* In₂Ga₂AlP₅ (Imm2): DD-RSH-CAM calculated bandgap 2.26 eV
* Sc2InAl3N6 (P-3m1): r²SCAN (remark: without LO-TO splitting) maximum zone-center phonon frequency (no LO-TO splitting) 759 cm-1
* MgCd₄S₅ (I4̄): PET-OMAD-S+D3(BJ) (machine-learned potential) bulk elastic modulus 64 GPa
* PtIrNi₂Si₂ (P3m1): GGA-PBEsol ρλ figure of merit for basal-plane transport 13.46 10⁻¹⁶ Ω m², product of resistivity and electron mean free path along the c direction 15.30 10⁻¹⁶ Ω m², ν_VRH 0.369, polycrystalline longitudinal elastic wave velocity vl 4.625 km/s, speed of sound (shear waves, polycrystal) 2.108 km/s, Debye temperature from elastic constants 301.7 K